Calculated properties

compound & theory & remark & result \\
\hline
junction between GaAs$_{0.1875}$P$_{0.8125}$ and AlAs$_{0.6875}$P$_{0.3125}$ grown on GaAs(110) & HSE06+SOC & - & barrier height for electrons going from GaAs$_{0.1875}$P$_{0.8125}$ to AlAs$_{0.6875}$P$_{0.3125}$ -0.147 eV; barrier height for holes going from GaAs$_{0.1875}$P$_{0.8125}$ to AlAs$_{0.6875}$P$_{0.3125}$ 0.410 eV; calculated E$_{g}$(GaAs$_{0.1875}$P$_{0.8125}$) 1.72 eV; calculated E$_{g}$(AlAs$_{0.6875}$P$_{0.3125}$) 1.98 eV \\
junction between InP and In$_{0.6875}$Al$_{0.3125}$As$_{0.5}$P$_{0.5}$ grown on InP(110) & HSE06+SOC & - & barrier height for electrons going from InP to In$_{0.6875}$Al$_{0.3125}$As$_{0.5}$P$_{0.5}$ 0.167 eV; barrier height for holes going from InP to In$_{0.6875}$Al$_{0.3125}$As$_{0.5}$P$_{0.5}$ -0.119 eV; calculated E$_{g}$(InP) 1.38 eV; calculated E$_{g}$(In$_{0.6875}$Al$_{0.3125}$As$_{0.5}$P$_{0.5}$) 1.43 eV \\
junction between β-Al$_{0.5}$In$_{0.25}$Ga$_{1.25}$O$_{3}$ and β-In$_{0.25}$Ga$_{1.75}$O$_{3}$ grown on β-Al$_{0.5}$In$_{0.25}$Ga$_{1.25}$O$_{3}$(001) & a dielectric-dependent hybrid+SOC & - & barrier height for electrons going from β-Al$_{0.5}$In$_{0.25}$Ga$_{1.25}$O$_{3}$ to β-In$_{0.25}$Ga$_{1.75}$O$_{3}$ -0.329 eV; calculated E$_{g}$(β-Al$_{0.5}$In$_{0.25}$Ga$_{1.25}$O$_{3}$) 5.11 eV; calculated E$_{g}$(β-In$_{0.25}$Ga$_{1.75}$O$_{3}$) 4.83 eV \\
junction between Zn$_{0.875}$Cd$_{0.125}$Se and Zn$_{0.75}$Mg$_{0.25}$Se$_{0.6875}$Te$_{0.3125}$ grown on Zn$_{0.875}$Cd$_{0.125}$Se(001) & HSE06+SOC & - & barrier height for electrons going from Zn$_{0.875}$Cd$_{0.125}$Se to Zn$_{0.75}$Mg$_{0.25}$Se$_{0.6875}$Te$_{0.3125}$ 0.245 eV; barrier height for holes going from Zn$_{0.875}$Cd$_{0.125}$Se to Zn$_{0.75}$Mg$_{0.25}$Se$_{0.6875}$Te$_{0.3125}$ -0.394 eV; calculated E$_{g}$(Zn$_{0.875}$Cd$_{0.125}$Se) 2.14 eV; calculated E$_{g}$(Zn$_{0.75}$Mg$_{0.25}$Se$_{0.6875}$Te$_{0.3125}$) 1.99 eV \\
In0.8125Ga0.1875As/In0.5Al0.5As on In0.625Al0.375As(001) & HSE06+SOC & - & barrier height for electrons going from In$_{0.8125}$Ga$_{0.1875}$As to In$_{0.5}$Al$_{0.5}$As 0.631 eV; barrier height for holes going from In$_{0.8125}$Ga$_{0.1875}$As to In$_{0.5}$Al$_{0.5}$As 0.309 eV; calculated E$_{g}$(In$_{0.8125}$Ga$_{0.1875}$As) 0.412 eV; calculated E$_{g}$(In$_{0.5}$Al$_{0.5}$As) 1.35 eV \\
junction between SrHfO$_{3}$ and Sr$_{0.5}$Pb$_{0.5}$HfO$_{3}$ grown on KTa$_{0.75}$Nb$_{0.25}$O$_{3}$(001) & a dielectric-dependent hybrid+SOC & this method failed a lab check: barrier for electrons & barrier height for electrons going from SrHfO$_{3}$ to Sr$_{0.5}$Pb$_{0.5}$HfO$_{3}$ -1.26 eV \\
junction between In$_{0.5}$Al$_{0.5}$Sb and In$_{0.5}$Al$_{0.5}$As$_{0.25}$Sb$_{0.75}$ grown on In$_{0.5}$Al$_{0.5}$As$_{0.25}$Sb$_{0.75}$(001) & HSE06+SOC & - & barrier height for electrons going from In$_{0.5}$Al$_{0.5}$Sb to In$_{0.5}$Al$_{0.5}$As$_{0.25}$Sb$_{0.75}$ -0.305 eV; barrier height for holes going from In$_{0.5}$Al$_{0.5}$Sb to In$_{0.5}$Al$_{0.5}$As$_{0.25}$Sb$_{0.75}$ 0.180 eV; calculated E$_{g}$(In$_{0.5}$Al$_{0.5}$Sb) 1.05 eV; calculated E$_{g}$(In$_{0.5}$Al$_{0.5}$As$_{0.25}$Sb$_{0.75}$) 0.929 eV \\
In0.3125Al0.6875As0.4375Sb0.5625/Al0.625Ga0.375As0.125Sb0.875 on InAs(001) & HSE06+SOC & - & barrier height for electrons going from In$_{0.3125}$Al$_{0.6875}$As$_{0.4375}$Sb$_{0.5625}$ to Al$_{0.625}$Ga$_{0.375}$As$_{0.125}$Sb$_{0.875}$ 0.212 eV; barrier height for holes going from In$_{0.3125}$Al$_{0.6875}$As$_{0.4375}$Sb$_{0.5625}$ to Al$_{0.625}$Ga$_{0.375}$As$_{0.125}$Sb$_{0.875}$ -0.180 eV; calculated E$_{g}$(In$_{0.3125}$Al$_{0.6875}$As$_{0.4375}$Sb$_{0.5625}$) 1.31 eV; calculated E$_{g}$(Al$_{0.625}$Ga$_{0.375}$As$_{0.125}$Sb$_{0.875}$) 1.35 eV \\
In0.5625Al0.375Ga0.0625As/InP on InP(001) & HSE06+SOC & - & barrier height for electrons going from In$_{0.5625}$Al$_{0.375}$Ga$_{0.0625}$As to InP -0.0445 eV; barrier height for holes going from In$_{0.5625}$Al$_{0.375}$Ga$_{0.0625}$As to InP 0.257 eV; calculated E$_{g}$(In$_{0.5625}$Al$_{0.375}$Ga$_{0.0625}$As) 1.17 eV; calculated E$_{g}$(InP) 1.38 eV \\
Al0.8125Ga0.1875As/Al0.1875Ga0.8125As0.75P0.25 on GaAs(001) & HSE06+SOC & - & barrier height for electrons going from Al$_{0.8125}$Ga$_{0.1875}$As to Al$_{0.1875}$Ga$_{0.8125}$As$_{0.75}$P$_{0.25}$ 0.0571 eV; barrier height for holes going from Al$_{0.8125}$Ga$_{0.1875}$As to Al$_{0.1875}$Ga$_{0.8125}$As$_{0.75}$P$_{0.25}$ -0.293 eV; calculated E$_{g}$(Al$_{0.8125}$Ga$_{0.1875}$As) 1.97 eV; calculated E$_{g}$(Al$_{0.1875}$Ga$_{0.8125}$As$_{0.75}$P$_{0.25}$) 1.73 eV \\
junction between ZnS$_{0.5}$Se$_{0.5}$ and Zn$_{0.5}$Mg$_{0.5}$S grown on ZnS$_{0.5}$Se$_{0.5}$(001) & HSE06+SOC & - & barrier height for electrons going from ZnS$_{0.5}$Se$_{0.5}$ to Zn$_{0.5}$Mg$_{0.5}$S 0.234 eV; barrier height for holes going from ZnS$_{0.5}$Se$_{0.5}$ to Zn$_{0.5}$Mg$_{0.5}$S 0.876 eV; calculated E$_{g}$(ZnS$_{0.5}$Se$_{0.5}$) 2.77 eV; calculated E$_{g}$(Zn$_{0.5}$Mg$_{0.5}$S) 3.88 eV \\
junction between Al$_{0.9375}$Ga$_{0.0625}$As and Ge$_{0.875}$Sn$_{0.125}$ grown on Ge(110) & HSE06+SOC & this method failed a lab check: barrier for electrons & barrier height for electrons going from Al$_{0.9375}$Ga$_{0.0625}$As to Ge$_{0.875}$Sn$_{0.125}$ -0.226 eV \\
junction between In$_{0.1875}$Al$_{0.5}$Ga$_{0.3125}$N and GaN grown on In$_{0.1875}$Al$_{0.8125}$N(0001) & HSE06+SOC & - & barrier height for electrons going from In$_{0.1875}$Al$_{0.5}$Ga$_{0.3125}$N to GaN -0.0194 eV; calculated E$_{g}$(In$_{0.1875}$Al$_{0.5}$Ga$_{0.3125}$N) 3.37 eV; calculated E$_{g}$(GaN) 3.22 eV \\
junction between In$_{0.3125}$Al$_{0.25}$Ga$_{0.4375}$As and ZnTe grown on InAs$_{0.25}$P$_{0.75}$(110) & HSE06+SOC & this method failed a lab check: barrier for electrons & barrier height for electrons going from In$_{0.3125}$Al$_{0.25}$Ga$_{0.4375}$As to ZnTe 1.29 eV \\
Ge0.875Sn0.125/Si0.625Ge0.375 on Ge(001) & HSE06+SOC & - & barrier height for electrons going from Ge$_{0.875}$Sn$_{0.125}$ to Si$_{0.625}$Ge$_{0.375}$ -0.379 eV; barrier height for holes going from Ge$_{0.875}$Sn$_{0.125}$ to Si$_{0.625}$Ge$_{0.375}$ 0.598 eV; calculated E$_{g}$(Si$_{0.625}$Ge$_{0.375}$) 0.602 eV \\
junction between In$_{0.0625}$Al$_{0.25}$Ga$_{0.6875}$As and In$_{0.0625}$Al$_{0.25}$Ga$_{0.6875}$As$_{0.9375}$Sb$_{0.0625}$ grown on GaAs(001) & HSE06+SOC & - & barrier height for electrons going from In$_{0.0625}$Al$_{0.25}$Ga$_{0.6875}$As to In$_{0.0625}$Al$_{0.25}$Ga$_{0.6875}$As$_{0.9375}$Sb$_{0.0625}$ -0.0156 eV; barrier height for holes going from In$_{0.0625}$Al$_{0.25}$Ga$_{0.6875}$As to In$_{0.0625}$Al$_{0.25}$Ga$_{0.6875}$As$_{0.9375}$Sb$_{0.0625}$ -0.114 eV; calculated E$_{g}$(In$_{0.0625}$Al$_{0.25}$Ga$_{0.6875}$As) 1.55 eV; calculated E$_{g}$(In$_{0.0625}$Al$_{0.25}$Ga$_{0.6875}$As$_{0.9375}$Sb$_{0.0625}$) 1.42 eV \\